First-principles data

compound; space group; theory; remark; largest atomic moment [μB]; magnetisation [T]; size of the spin polarisation at Fermi level [%]; lead of parallel spins over the best other order [meV per magnetic atom]
W2FeB2; P4/mbm; DFT-PBEsol; the magnetic order is undecided; 1.47; 0.37; 44; 3